First-principles data

Q: What does PBE give for ReSeS (P-6m2) (remark: doubtful: it includes the strain energy of another functional's geometry)?
A: The formation energy from the elements is -0.16 eV/atom.

Task: estimate the revPBE result for C1 In1 Mn3 (Pm-3m) (ISPIN = 1).
Answer: calculated band-gap energy 0.00 eV

Task: estimate the LDA result for In1 Li1 O1 (P4/mmm).
Answer: cell volume per atom 12.8 Å³/atom

Task: estimate the r2SCAN+rVV10 result for As1 In2 N1 (P-4m2) (remark: doubtful).
Answer: DOS within ~0.2 eV of E_F 0.090 states/eV per atom